monoclinic TlBiTeSe (space group C2/m) was studied in rev-vdW-DF2, where its formation energy equals -0.38 eV per atom.

Within r²SCAN, tetragonal Ti3NbN4 (space group P4/mmm) is found to have a formation energy of -1.73 eV per atom.

MgPb3S4 (space group Pm-3m) was studied in r²SCAN, where its formation energy equals -0.80 eV per atom.

rhombohedral AlBNAs (space group R3m) was studied in GGA-PBEsol, where its formation energy equals -0.62 eV per atom.

Within PET-MAD-S 1.6 (machine-learned potential), cubic NbWMo2 (space group Fm-3m) is found to have a formation energy of -0.09 eV per atom.

Within PET-OMat-S (machine-learned potential), rhombohedral Ni3Hf2S2 (space group R-3m) is found to have a formation energy of -0.55 eV per atom.

cubic Zr3TiN4 (space group Pm-3m) was studied in LDA, where its formation energy equals -2.14 eV per atom.

TaCoCuAl (space group P4mm) was studied in GGA-PBEsol, where its formation energy equals -0.27 eV per atom.

rhombohedral NbTiN2 (space group R3m) was studied in GGA-PBE, where its formation energy equals -1.06 eV per atom.

Ag3Rh (space group Pm-3m) was studied in PET-OMAD-S (machine-learned potential), where its formation energy equals 0.26 eV per atom.

CuNi2Si (space group Fm-3m) was studied in SevenNet-0 (machine-learned potential), where its formation energy equals -0.35 eV per atom.

Within rSCAN, NaLi2Rh3O6 (space group C2/m) (remark: doubtful: it includes the strain energy of another functional's geometry) is found to have a formation energy of -1.43 eV per atom.

Within LDA, hexagonal Ta2NbN3 (space group P-6m2) is found to have a formation energy of -1.62 eV per atom.

Within GGA-PBE, cubic LiGa2 (space group Fm-3m) is found to have a formation energy of -0.03 eV per atom.

Within SevenNet-l3i5 (machine-learned potential), wurtzite boron phosphide (space group P6_3mc) is found to have a formation energy of -0.42 eV per atom. As measured, BP (cubic, F-43m) has a formation enthalpy of -27.6 kcal/mol, or -0.598 eV/atom (298 K).

Within GGA-PBE, TiMoC (space group P3m1) is found to have a formation energy of -0.49 eV per atom.